Calculated properties

WC run on HfWN2 (P-6m2), C_N, substituted fraction x = 1/18 (remark: doubtful: it includes the strain energy of another functional's geometry) finished: ΔE_sub = 1.05 eV
DFT (PBE) run on FeB-type titanium monosilicide, Al_Si, substituted fraction x = 1/16 finished: ΔE_sub = 0.89 eV
PET-OMat-S (machine-learned potential) run on cesium chloride (Pm-3m), Se_Cl, substituted fraction x = 1/16 finished: ΔE_sub = 3.13 eV
DFT (PBE) run on InGa2AlO6 (R3), Cd_In, substituted fraction x = 1/4 (remark: doubtful: it includes the strain energy of another functional's geometry) finished: ΔE_sub = 2.71 eV
AM05 run on ScAl2N3 (P63mc), Hg substituting for Sc, 1 in 6 (remark: doubtful: it includes the strain energy of another functional's geometry) finished: ΔE_sub = 6.60 eV
MACE-MPA-0 (machine-learned potential) run on Ni3In2S2 (R-3m), Cd_In (6-fold site), substituted fraction x = 1/8 finished: ΔE_sub = 0.16 eV
r²SCAN+D3(BJ)-ATM run on In2GaSe3 (P1), Sn_Ga (site 2 of 2), substituted fraction x = 1/6 (remark: doubtful: it includes the strain energy of another functional's geometry) finished: ΔE_sub = 1.58 eV
PET-MAD-S 1.6 (machine-learned potential) run on LaIn3 (Pm-3m), Ba_La, substituted fraction x = 1/8 finished: ΔE_sub = 1.19 eV
DFT (r2SCAN) run on manganese antimonide (P6_3/mmc), Ni_Mn, substituted fraction x = 1/16 (remark: doubtful: it includes the strain energy of another functional's geometry) finished: ΔE_sub = 0.66 eV
rSCAN run on Au2PbP2 (Cmcm), Cd_Au (2-fold site), substituted fraction x = 1/12 (remark: doubtful: it includes the strain energy of another functional's geometry) finished: ΔE_sub = 0.53 eV
PET-OMat-S (machine-learned potential) run on wurtzite InP (P63mc), Si substituting for In, 1 in 18 finished: ΔE_sub = 0.47 eV
DFT (PBE) run on orthorhombic barium titanate, P_O (next to 2 Ti), substituted fraction x = 1/18 finished: ΔE_sub = 6.59 eV
DFT (LDA) run on MgZnO2 (P-4m2), Ag_Zn, substituted fraction x = 1/8 finished: ΔE_sub = 4.11 eV
SevenNet-0 (machine-learned potential) run on Hf3O (R-3c), Se_O, substituted fraction x = 1/8 finished: ΔE_sub = 4.10 eV
DFT (LDA) run on SnGe2Sb2Te6 (Cm), Cu_Ge (site 1 of 2), substituted fraction x = 1/6 (remark: doubtful: it includes the strain energy of another functional's geometry) finished: ΔE_sub = 0.77 eV
DFT (PBE) run on Heusler LuCu2In, Zn_In, substituted fraction x = 1/8 finished: ΔE_sub = 0.43 eV
PET-OMat-S (machine-learned potential) run on bcc niobium, Sc_Nb, substituted fraction x = 1/32 finished: ΔE_sub = 0.66 eV
DFT (PBE) run on WMoS2Te2 (P3m1), Fe_W, substituted fraction x = 1/4 (remark: doubtful: it includes the strain energy of another functional's geometry) finished: ΔE_sub = 1.46 eV
DFT (PBEsol) run on MgCdZnO3 (Cm), Ni_Zn, substituted fraction x = 1/6 finished: ΔE_sub = 2.38 eV
SevenNet-0 (machine-learned potential) run on diamond-cubic germanium (Fd-3m), P_Ge, substituted fraction x = 1/54 finished: ΔE_sub = -0.01 eV
WC run on Hf2TiVO8 (Pm), P substituting for O (site 3 of 8), 1 in 16 (remark: doubtful: it includes the strain energy of another functional's geometry) finished: ΔE_sub = 5.00 eV
DFT (PBE) run on Si4Ge3C (P-43m), P substituting for Ge, 1 in 12 (remark: doubtful: it includes the strain energy of another functional's geometry) finished: ΔE_sub = -0.40 eV
WC run on Ga4Al4P3As5 (Pm), Sn substituting for Ga (site 4 of 4), 1 in 8 (remark: doubtful: it includes the strain energy of another functional's geometry) finished: ΔE_sub = 1.25 eV
DFT (PBEsol) run on ZB gallium arsenide, Si_Ga, substituted fraction x = 1/16 (remark: doubtful) finished: ΔE_sub = 1.35 eV
DFT (LDA) run on TaMoS2Te2 (P-6m2), Sb_Mo, substituted fraction x = 1/4 (remark: doubtful: it includes the strain energy of another functional's geometry) finished: ΔE_sub = 3.66 eV
DFT (LDA) run on Mo4S5Se3 (P3m1), Ta substituting for Mo (site 3 of 4), 1 in 12 (remark: doubtful: it includes the strain energy of another functional's geometry) finished: ΔE_sub = -0.63 eV
DFT (PBEsol) run on In3B2AlSb6 (P2), Sn_Sb (next to 1 B), substituted fraction x = 1/12 finished: ΔE_sub = 0.32 eV
DFT (LDA) run on rhombohedral gallium fluoride, Si_Ga, substituted fraction x = 1/8 (remark: doubtful: it includes the strain energy of another functional's geometry) finished: ΔE_sub = -0.35 eV
SevenNet-l3i5 (machine-learned potential) run on Sr2HfTiO6 (I4/m), Pb substituting for Sr, 1 in 6 finished: ΔE_sub = 4.16 eV
DFT (PBE) run on Li3TlTe3 (Pm-3m), Sn substituting for Tl, 1 in 8 (remark: doubtful) finished: ΔE_sub = -0.79 eV
DFT (PBEsol) run on In4PAs2Sb (P3m1), Sn_P, substituted fraction x = 1/4 finished: ΔE_sub = 0.93 eV
SevenNet-l3i5+D3(BJ) (machine-learned potential) run on ε-gallium telluride (P-6m2), Br_Te (site 1 of 2), substituted fraction x = 1/16 finished: ΔE_sub = -0.28 eV